DFT results

At the PBEsol + spin-orbit coupling level, HfZr2C3 in #164 shows an a-axis plasma energy of 3.1 eV and a ħω_p,c of 3.2 eV.
According to DFT-r2SCAN, Eu3GaO6 in #36 (temperature: 600 K) has a lattice thermal conductivity (kL) of 2.8 W/(m K), a lattice thermal conductivity κ_pure of isotopically pure material of 2.8 W/(m K), a lattice thermal conductivity at a grain size of 100 nm of 2.1 W/(m K), a thermal diffusivity due to phonons of 1.0 mm²/s, a volumetric specific heat at constant volume of 2.78 MJ/(m³ K) and a heat-capacity-weighted phonon–phonon linewidth in per cent of frequency of 4.1.
According to HSE06 + spin-orbit coupling, conduction-band electrons in Sr2SnTe2S2 in #11 has a S at carrier concentration 1e+18 cm⁻³ and T = 600 K of -512 μV/K, a S at carrier concentration 1e+19 cm⁻³ and T = 600 K of -316 μV/K, a S at carrier concentration 1e+20 cm⁻³ and T = 600 K of -141 μV/K and a S at carrier concentration 1e+21 cm⁻³ and T = 600 K of -51 μV/K.
At the r2SCAN + spin-orbit coupling level, electrons in Mg2GaSbN4 in Pmn21 shows a S at carrier concentration 1e+18 cm⁻³ and T = 300 K of -288 μV/K, a S at carrier concentration 1e+19 cm⁻³ and T = 300 K of -117 μV/K and a S at carrier concentration 1e+20 cm⁻³ and T = 300 K of -31 μV/K.